DFT results

Crystal, Functional, Remark, Result
hexagonal SrAg5(11-21)/cubic Lu2O3(100), r²SCAN+rVV10, this method failed a lab check: work of separation, work of separation per unit area 1.63 J/m2
cubic Cr3Si(110)/cubic ScPtSb(110), r²SCAN+rVV10, this method failed a lab check: work of separation, work of separation per unit area 3.27 J/m2
tetragonal CuInSe2(110)/cubic Ge(110), r²SCAN+rVV10, -, work of separation per unit interface area 1.60 J/m2; min. cross-interface atomic distance 2.31 Å; interface dipole Δ 0.00 eV
tetragonal AgInSe2(110)/rhombohedral Sb2TeSe2(0001), r²SCAN+rVV10, -, work of separation per unit area 0.22 J/m2; smallest cross-interface atomic separation 3.58 Å
Cu3Au(111) on Si2N2O(010) (sinoite structure), r²SCAN+rVV10, this method failed its lab check, interface separation energy 1.65 J/m2; work of adhesion Wad (at most 2γ_metal) 1.65 J/m2; equilibrium wetting angle θeq 89 degrees
hexagonal La10Si8O3(10-10)/cubic ZrRh3(111), r²SCAN+rVV10, -, work of separation per unit area 3.43 J/m2; smallest cross-interface atomic separation 2.37 Å; contact potential difference Φ(La10Si8O3) − Φ(ZrRh3) -1.55 eV
Hf-terminated SrHfO3(010) (orthorhombic perovskite structure)–CuAu(101) interface, r²SCAN+rVV10, this method failed a lab check: a work of adhesion's change between two substrates, interface separation energy 1.18 J/m2; work of adhesion Wad (at most 2γ_metal) 1.18 J/m2; equilibrium wetting angle θeq 99 degrees
cubic VH2(111)/tetragonal TaO2(100), r²SCAN+rVV10, -, work of separation per unit area 1.24 J/m2; smallest cross-interface atomic separation 1.96 Å; contact potential difference Φ(VH2) − Φ(TaO2) 0.24 eV
cubic HfIr3(110)/tetragonal ZnGeAs2(110), r²SCAN+rVV10, this method failed a lab check: work of separation, work of separation per unit area 3.56 J/m2
hexagonal ZnO(10-10)/orthorhombic Zr3N4(100), r²SCAN+rVV10, -, work of separation per unit area 2.06 J/m2; smallest cross-interface atomic separation 1.95 Å; interface dipole Δ 0.30 eV
F-43m ZnS(110) on Pnma Sr2Si(100), r²SCAN+rVV10, -, work of separation per unit area 1.42 J/m2; smallest cross-interface atomic separation 2.18 Å; interface dipole Δ 2.31 eV
cubic CdO(100)/monoclinic YTaO4(11-1), r²SCAN+rVV10, -, work of separation per unit area 1.31 J/m2; smallest cross-interface atomic separation 2.03 Å; interface dipole Δ -1.83 eV
orthorhombic MoO3(100)/orthorhombic P(010), r²SCAN+rVV10, -, work of separation per unit area 0.26 J/m2; smallest cross-interface atomic separation 2.96 Å; interface dipole Δ 1.74 eV
trigonal MgAl2C2(10-11)/orthorhombic MgSiN2(100), r²SCAN+rVV10, -, work of separation per unit area 1.61 J/m2; smallest cross-interface atomic separation 1.92 Å; interface dipole Δ -0.74 eV
Fm-3m TiN(100) on Fdd2 TiP2S6(110), r²SCAN+rVV10, this method failed a lab check: work of separation, work of separation per unit area 0.81 J/m2
TaN(10-10) (P-6m2)/orthorhombic TiSi(110), r²SCAN+rVV10, -, work of separation per unit area 2.18 J/m2; smallest cross-interface atomic separation 1.76 Å; contact potential difference Φ(TaN) − Φ(TiSi) 1.03 eV